Calculated properties

r2SCAN+rVV10 run on GeSeS in I212121 finished: shear modulus μ = 16 GPa, Young modulus = 39 GPa
DFT (r2SCAN) run on LiMgTi2TaC2O3 in P21/m finished: shear modulus μ = 104 GPa, Young modulus = 261 GPa
DFT (PBEsol) run on ZnRh2Th in #123 finished: shear modulus μ = 40 GPa, Young modulus = 110 GPa
DFT (PBEsol) run on Be4Hf3ScGe4 in #187 finished: shear modulus μ = 109 GPa, Young modulus = 258 GPa
DFT (r2SCAN) run on MgSiO3 in #61 finished: shear modulus μ = 79 GPa, Young modulus = 191 GPa; vs expt.: shear modulus 75.4 GPa (enstatite); MgSiO3 (phase not stated): Young's modulus 90 GPa (ceramic)
DFT (r2SCAN) run on Ti3C2Cl2 in #166 finished: shear modulus μ = 36 GPa, Young modulus = 89 GPa
DFT (r2SCAN) run on Ta3Ru2 in R-3m finished: shear modulus μ = 99 GPa, Young modulus = 264 GPa
DFT (r2SCAN) run on SnGaLaSrO6 in #7 finished: shear modulus μ = 81 GPa, Young modulus = 210 GPa
DFT (PBEsol) run on TaHf2GaO8 in #121 finished: shear modulus μ = 41 GPa, Young modulus = 115 GPa
DFT (r2SCAN) run on GaCdAsSe in #156 finished: shear modulus μ = 28 GPa, Young modulus = 73 GPa
r2SCAN+rVV10 run on Be2ZnSe3 in #44 finished: shear modulus μ = 46 GPa, Young modulus = 114 GPa
r2SCAN+rVV10 run on ordered Zr0.5Ti0.5Ru2Sn in #123 finished: shear modulus μ = 123 GPa, Young modulus = 311 GPa
DFT (PBEsol) run on Ti9Ge7 in #149 finished: shear modulus μ = 30 GPa, Young modulus = 84 GPa
r2SCAN+rVV10 run on Na9Tl3Bi4 in Pm-3m finished: shear modulus μ = 19 GPa, Young modulus = 46 GPa
r2SCAN+rVV10 run on AsSF in #19 finished: shear modulus μ = 12 GPa, Young modulus = 30 GPa
DFT (r2SCAN) run on Y3CaSe4 in #221 finished: shear modulus μ = 44 GPa, Young modulus = 110 GPa
DFT (r2SCAN) run on LaS in #194 finished: shear modulus μ = 37 GPa, Young modulus = 95 GPa
DFT (r2SCAN) run on PtCo3Fe8 in #139 finished: shear modulus μ = 105 GPa, Young modulus = 268 GPa
DFT (r2SCAN) run on TaZrONS2 in #4 finished: shear modulus μ = 65 GPa, Young modulus = 171 GPa
DFT (r2SCAN) run on NpK6B48 in #221 finished: shear modulus μ = 112 GPa, Young modulus = 267 GPa
DFT (r2SCAN) run on CuZr3Si3As3 in #129 finished: shear modulus μ = 83 GPa, Young modulus = 206 GPa
DFT (r2SCAN) run on Ni2ThSi2 in #139 finished: shear modulus μ = 82 GPa, Young modulus = 210 GPa
DFT (r2SCAN) run on In2CdSiO6 in #36 finished: shear modulus μ = 56.5 GPa, Young modulus = 150 GPa
DFT (r2SCAN) run on ReDy6O12 in #148 finished: shear modulus μ = 42 GPa, Young modulus = 115 GPa
r2SCAN+rVV10 run on CuCdAl3Sb2Te3 in Imm2 finished: shear modulus μ = 23 GPa, Young modulus = 61 GPa
DFT (PBEsol) run on Au4Sc3Li in #229 finished: shear modulus μ = 33 GPa, Young modulus = 89 GPa
r2SCAN+rVV10 run on Os5Sc15C19 in #8 finished: shear modulus μ = 123 GPa, Young modulus = 307 GPa
DFT (r2SCAN) run on Sn2As5 in #12 finished: shear modulus μ = 10 GPa, Young modulus = 26 GPa
DFT (r2SCAN) run on Ti4Ir3 in I4/mmm finished: shear modulus μ = 85 GPa, Young modulus = 225 GPa
DFT (r2SCAN) run on TaCa2Si6N11 in #100 finished: shear modulus μ = 80 GPa, Young modulus = 198 GPa
DFT (r2SCAN) run on CaPd3O4 in Pm-3n finished: shear modulus μ = 61 GPa, Young modulus = 164 GPa
r2SCAN+rVV10 run on Ga2Cs3Sb3 in #189 finished: shear modulus μ = 11 GPa, Young modulus = 28 GPa